DFT results

ordered Sc0.5Al0.25In0.25N (Pmm2); DFT-LDA (remark: doubtful: the cell and its end members may not have kept one structure); energy of mixing from ScInN2 and ScAlN2 in the Pmmn structure: 63.52 meV/atom